Calculated properties

crystal & space group & case & theory & remark & result \\
\hline
HfZrO$_{4}$ & Pc, monoclinic & Ag atom occupying a Hf lattice site ($\mathrm{Ag_{Hf}}$), net spin 1 μB at charge -2 and 0 μB at charge -3 & HSE & such energies were too low in their lab check & vertical transition energy for radiative electron capture, initial charge state -2 1.75 eV; vertical defect-to-conduction-band transition energy, initial charge -3 3.89 eV \\
diamond cubic Si & - & substitutional Se dopant neighboring a substitutional Al dopant ($\mathrm{Se_{Si}}$–$\mathrm{Al_{Si}}$), net spin 0 μB at charge +1 and 1 μB at charge 0 & HISS & such values missed their lab check & vertical transition energy for radiative electron capture, initial charge state +1 0.17 eV; vertical defect-to-conduction-band transition energy, initial charge 0 0.26 eV; vertical photoluminescence energy for hole capture at charge 0 1.15 eV; optical ionization energy (vertical) for hole detrapping from charge +1 1.25 eV \\
C & Fd-3m & W on C's site, net spin 1 μB at charge +1 and 2 μB at charge 0 & r²SCAN & such energies were too low in their lab check & vertical transition energy for radiative electron capture, initial charge state +1 3.54 eV; vertical defect-to-conduction-band transition energy, initial charge 0 3.68 eV; vertical photoluminescence energy for hole capture at charge 0 0.68 eV; optical ionization energy (vertical) for hole detrapping from charge +1 0.82 eV \\
monoclinic HfO$_{2}$ & - & Sn atom occupying a Hf lattice site neighboring a C atom occupying an O lattice site ($\mathrm{Sn_{Hf}}$–$\mathrm{C_{O}}$), on the O site with 3 Hf neighbours at a mean 2.08 Å, net spin 2 μB at charge 0 and 1 μB at charge -1, in a metastable form at charge -1 & HISS & one charge is never the lowest (negative U); the spin is unsure; the host also self-traps holes; such values missed their lab check & vertical photoluminescence energy for hole capture at charge -1 2.73 eV; optical ionization energy (vertical) for hole detrapping from charge 0 4.99 eV \\
diamond-cubic Ge & Fd-3m & P on Ge's site next to a vacancy of Ge, net spin 0 μB at charge -1 and 1 μB at charge -2 & HISS & the spin is unsure; such values missed their lab check & vertical transition energy for radiative electron capture, initial charge state -1 0.38 eV; vertical defect-to-conduction-band transition energy, initial charge -2 0.60 eV; vertical photoluminescence energy for hole capture at charge -2 0.46 eV; optical ionization energy (vertical) for hole detrapping from charge -1 0.69 eV \\
bixbyite In2O3 & Ia-3 & Cd on In's site, on the In site with 6 O neighbours at a mean 2.19 Å, net spin 2 μB at charge +1 and 1 μB at charge 0 & HISS & the same atoms are lower as another defect; such values missed their lab check & vertical transition energy for radiative electron capture, initial charge state +1 1.47 eV \\
Cu2O & Pn-3m & Cl on O's site, net spin 1 μB at charge 0 and 0 μB at charge -1, in a metastable form at charge 0 & HSE & it has rearranged away from the named sites; one charge is never the lowest (negative U); such energies were too low in their lab check & vertical transition energy for radiative electron capture, initial charge state 0 1.10 eV; vertical defect-to-conduction-band transition energy, initial charge -1 1.59 eV; vertical photoluminescence energy for hole capture at charge -1 0.44 eV; optical ionization energy (vertical) for hole detrapping from charge 0 0.93 eV \\
beta-Ga$_{2}$O$_{3}$ & - & vacant O site neighboring a C atom occupying an O lattice site ($\mathrm{Va_{O}}$–$\mathrm{C_{O}}$), on the O site with 3 Ga neighbours at a mean 1.91 Å and the O site with 4 Ga neighbours at a mean 2.01 Å, net spin 0 μB at charge +2 and 1 μB at charge +1, in a metastable form at charge +2 & HISS & one charge is never the lowest (negative U); the host also self-traps holes; such values missed their lab check & vertical photoluminescence energy for hole capture at charge +1 1.40 eV; optical ionization energy (vertical) for hole detrapping from charge +2 3.44 eV \\
C-type Y$_{2}$O$_{3}$ & - & F atom occupying an O lattice site ($\mathrm{F_{O}}$), net spin 1 μB at charge 0 and 0 μB at charge -1, in a metastable form at charge -1 & r²SCAN & a lower electronic state was found; one charge would lose its carrier to a band; the host also self-traps holes; such energies were too low in their lab check & vertical photoluminescence energy for hole capture at charge -1 3.97 eV \\
beta-Si3N4 & P63/m & O on N's site next to interstitial O, on the N site with 3 Si neighbours at a mean 1.73 Å, net spin 1 μB at charge 0 and 0 μB at charge -1 & HSE & such energies were too low in their lab check & vertical transition energy for radiative electron capture, initial charge state 0 3.04 eV; optical ionization energy (vertical) for hole detrapping from charge 0 2.72 eV \\
zinc-blende ZnSe & F-43m & Pb on Zn's site, net spin 1 μB at charge +1 and 0 μB at charge 0 & r²SCAN & such energies were too low in their lab check & vertical transition energy for radiative electron capture, initial charge state +1 1.02 eV; vertical defect-to-conduction-band transition energy, initial charge 0 1.57 eV; vertical photoluminescence energy for hole capture at charge 0 0.31 eV; optical ionization energy (vertical) for hole detrapping from charge +1 0.85 eV \\
baddeleyite (ZrO$_{2}$) & - & Tc atom occupying a Zr lattice site ($\mathrm{Tc_{Zr}}$), net spin 3 μB at charge 0 and 2 μB at charge -1 & HSE & the host also self-traps holes; such energies were too low in their lab check & vertical photoluminescence energy for hole capture at charge -1 3.06 eV; optical ionization energy (vertical) for hole detrapping from charge 0 4.72 eV \\